Computed values

* ZnTe (F-43m): DFT-LDA effective mass of electrons 0.08 m_0; vs measured: electron mass 0.122 m_e (cubic)
* KLiTe (No. 129): DFT-LDA effective mass of electrons 0.23 m_0
* BN (F-43m), +2% biaxial strain in the (111) plane: non-SCC DFTB (tight binding) effective mass of electrons 0.54 m_0
* 3C-SiC (F-43m), +1% uniaxial strain along [001]: GGA-PBE effective mass of electrons 0.30 m_0; vs measured: unstrained SiC (cubic, F-43m): electron mass 0.345 m_e (average mass at X valley)
* Sc3AlN4 (I4/mmm): DFT-LDA (remark: doubtful: the gap is so narrow that the bands may be inverted) effective mass of electrons 0.19 m_0
* cubic BaCl2 (Fm-3m): GGA-PBEsol (remark: doubtful) effective mass of electrons 0.92 m_0
* c-boron phosphide: GGA-PBEsol effective mass of electrons 0.31 m_0; vs measured: electron mass 0.67 m_e (zincblende, 300 K)
* rock-salt calcium telluride (No. 225): DFT-LDA effective mass of electrons 0.30 m_0
* 2H-tin disulfide, +0.75% (0001) biaxial strain: DFT-LDA effective mass of electrons 0.35 m_0
* cubic BAs (F-43m), at 3 GPa: DFT-LDA effective mass of electrons 0.29 m_0
* K$_{2}$PtBr$_{4}$ (potassium tetrabromoplatinate(II)) (No. 123), +1% (001) biaxial strain: LAK effective mass of electrons 0.68 m_0
* zinc-blende indium phosphide: GLLB-SC effective mass of electrons 0.08 m_0; vs measured: electron mass 0.08 m_e (cubic)